When N_Ga in gallium nitride (charge +2, Cs symmetry) is calculated with r2SCAN meta-GGA, the minimum N-N bond distance at the defect site is 1.305 Å and the net spin magnetic moment is 0 μ_B.
When Rh_i in silicon (charge 0, spin 1/2, about C2v symmetry, nucleus: Si with 4 Si at 2.36 Å, 6.05 Å from the atom with the most spin, mean of 4 alike) is calculated with DD-PBE0 on HSE06 geometries (remark: sensitive to the k-mesh), the Voronoi atomic spin population ρ is 0.006 electrons.
When the gas-phase dissociative electron attachment e⁻ + GaMe2(OEt) → GaMe2⁻ + OEt is calculated with B2GP-PLYP-D3(BJ)//ωB97X-D3(BJ) (remark: not checked against measurements; a structure keeps a stray imaginary mode), the Eth (thermochemical, 0 K) is 3.19 eV.
We ran ωB97M(2)//PBE0-D3(BJ) on the gas-phase reaction Zr(NMe2)4(SMe2) → Zr(NMe2)4 + Me2S (remark: not checked against measurements) and found that its DH_298 (bond dissociation enthalpy) is 41.6 kJ/mol.
We ran r2SCAN+rVV10//rev-vdW-DF2 on Ti(C2H5)F3/Al3Ti(110) (Al-terminated) (remark: the same calculation in rev-vdW-DF2 missed its lab check) and found that its formation energy referenced to solid Ti and gas-phase CH4, HF and H2 is -5.49 eV.
We ran RPBE//rev-vdW-DF2 on the loss of one H atom from adsorbed CH3CH2CH2CH2 to the Al/Ir-terminated IrAl(110) surface, leaving CH3CH2CH2CH* and H* and found that its forward barrier Ea,fwd, referenced to the adsorbed reactant is 0.46 eV.
When N on As's site next to a vacancy of As in zinc-blende GaAs (space group F-43m) (charge 0, spin 1/2, about C1 symmetry, nucleus: Ga with 4 As at 2.45 to 2.46 Å, 4.09 Å from the atom with the most spin) is calculated with r2SCAN on HSE06 geometries (remark: this charge is never the stable one; the isotropic part lacks core polarization; in a test radical the isotropic part was over 25% off the all-electron value), the A_iso(⁶⁹Ga) is 89.4 MHz and the ⁶⁹Ga anisotropic hyperfine parameter b (A∥ = a + 2b) is 5.32 MHz.
When the (553) surface of Cu (space group Fm-3m) (unreconstructed, vicinal to (111)) is calculated with DFT (PBEsol) (remark: not checked against measurements), the vacuum work function is 4.70 eV. Measurements on Cu (Fm-3m) find a work function of 4.4 eV (solid, thermionic emission).
We ran r2SCAN meta-GGA on an O atom (bonded to 1 In and 2 Ga at 1.86 to 2.13 Å) in amorphous In-Ga-Zn oxide (In:Ga:Zn = 3:2:1) (defect-free, quenched sample 2) (remark: such values missed their lab check; a learned potential made the glass) and found that its ¹⁷O quadrupole coupling C_Q (eQV_zz/h) is 6.29 MHz and its asymmetry ηQ of the quadrupole coupling tensor is 0.59.
We ran r2SCAN+rVV10 on the etch step *RuOF2 + *F → RuOF3(g) (the Ru is an adatom, and takes F from the terrace) on Ru(0001) with 8.9 F/nm² on the terrace (1.01 nm² cell) and found that its ZPE correction to the activation energy is -0.03 eV.
We ran scalar-relativistic Hartree-Fock on an isolated neutral Mn–Cu atom pair (lowest electronic state found, spin-unrestricted) (remark: unlike r2SCAN's) and found that its net number of unpaired spins at a separation of 0.5 Å is 4, its net number of unpaired spins at a separation of 0.6 Å is 4, its net number of unpaired spins at a separation of 1.1 Å is 4 and its net number of unpaired spins at a separation of 1.3 Å is 6.
We ran r2SCAN+rVV10 on a periodic (100) heterostructure of rutile-structured TiO2 and ZrO2 (3 and 1 cation planes in turn, stress-free, space group P2, the ideal rutile cell's axes) (remark: not checked against measurements) and found that its unit cell parameter a is 4.654 Å, its length of lattice vector b is 4.643 Å, its lattice parameter c is 3.052 Å, its formula-unit volume is 32.97 Å3 and its largest deviation of α, β or γ from 90° is 0.4 deg.
When the aqueous equilibrium [In(H2O)6]³⁺ + C3H10N2 ⇌ [In(C3H11N2)(OH)(H2O)4]³⁺ + H2O (ligand, in any protonation state: 1,3-diaminopropane) is calculated with ωB97M-V/SMD//B3LYP-D4 with no outer waters (remark: this method missed its lab check; the method's mean absolute error on like measurements is 8.1 log units), the log K for binding at 25 °C is 14.8 and the ΔG° of reaction at 25 °C is -84.2 kJ/mol.
We ran HISS on the (In_Hf + Va_O) complex in monoclinic hafnium oxide (space group P21/c, #14) (on the O site with 3 Hf neighbours at a mean 2.08 Å, net spin 0 μB at charge +1 and 1 μB at charge 0) (remark: one charge is never the lowest (negative U); the host also self-traps holes; such values missed their lab check) and found that its vertical PL energy, valence band hole captured by the defect at q = 0 is 2.94 eV and its vertical optical ionization energy, hole to the valence band, initial charge state +1 is 5.93 eV.
When gaseous GeI3 (name: triiodogermyl radical) is calculated with ωB97X-D3(BJ), the energy of zero-point vibrations is 0.061 eV.
We ran r2SCAN+rVV10 on the reaction Cl* + H* → HCl(g) (recombinative desorption) at neighbouring atoms of two dimers in one row (Ge-Cl and Ge-H) on otherwise clean Si(001)-2×1, with its top layer of Ge (2.36 nm² cell) (remark: this method missed its lab check on barriers) and found that its ΔE‡ is 1.31 eV, its reverse activation energy from the adsorbed products is 0.00 eV and its effective energy barrier including the desorption step (largest climb from any state to any later state) is 1.76 eV.